First-principles data

monoclinic AlInS3 (Cm), 2D form, 2-layer slab | PBE+D3(BJ) | mean nearest-neighbour distance 2.398 Å | out-of-plane distance between the outermost atoms 14.86 Å | average layer-to-layer distance 8.953 Å
rhombohedral GeBiTe2 (R-3m), (11-20) face, 6.2-Å-thick slab | PBEsol | mean nearest-neighbour distance 2.961 Å | vertical distance between the film's topmost and bottommost nuclei 4.420 Å | shortest interatomic distance 2.865 Å
cubic hafnium silicate (HfSiO4) (F-43m), (1 1 0) face, 5.8-Å-thick slab | PBEsol | mean nearest-neighbour distance 1.671 Å | vertical distance between the film's topmost and bottommost nuclei 4.847 Å | shortest interatomic distance 1.543 Å
trigonal MoWC (P3m1), (11-20) face, 6.1-Å-thick slab | PBEsol | mean nearest-neighbour distance 2.061 Å | vertical distance between the film's topmost and bottommost nuclei 4.757 Å | shortest interatomic distance 2.017 Å
rhombohedral BiSbTe3 (R3m), 2D form, 1L nanosheet | PBE+D3(BJ) | mean nearest-neighbour distance 3.046 Å | out-of-plane distance between the outermost atoms 7.491 Å | cell length a 4.281 Å
monoclinic Te5Se (P2), (1 0 0) face, 17.4-Å-thick slab | PBE | mean nearest-neighbour distance 2.749 Å | vertical distance between the film's topmost and bottommost nuclei 16.21 Å | shortest interatomic distance 2.605 Å
trigonal MoTaCN (P3m1), (11-20) face, 5.8-Å-thick slab | PBEsol | mean nearest-neighbour distance 2.060 Å | vertical distance between the film's topmost and bottommost nuclei 4.149 Å | shortest interatomic distance 2.010 Å
rhombohedral ordered W0.25Mo0.75 (R-3m), (0001) face, 4.5-Å-thick slab | PBEsol | mean nearest-neighbour distance 2.461 Å | vertical distance between the film's topmost and bottommost nuclei 3.128 Å | shortest interatomic distance 2.399 Å
HfIrSi2 (Pmn21), (100) surface, 12.1 Å film | PBE | mean nearest-neighbour distance 2.513 Å | vertical distance between the film's topmost and bottommost nuclei 10.53 Å | shortest interatomic distance 2.338 Å
monoclinic Ni2Co (C2/m), (1 0 0) face, 12.0-Å-thick slab | PBEsol | mean nearest-neighbour distance 2.418 Å | vertical distance between the film's topmost and bottommost nuclei 9.956 Å | shortest interatomic distance 2.408 Å
orthorhombic Ga3AsSb2 (Imm2), (1 0 0) face, 4.3-Å-thick slab | PBE | mean nearest-neighbour distance 2.523 Å | vertical distance between the film's topmost and bottommost nuclei 2.873 Å | shortest interatomic distance 2.448 Å
monoclinic zinc tungstate, (0 0 1) face, 10.0-Å-thick slab | PBE | mean nearest-neighbour distance 1.841 Å | vertical distance between the film's topmost and bottommost nuclei 9.599 Å | shortest interatomic distance 1.794 Å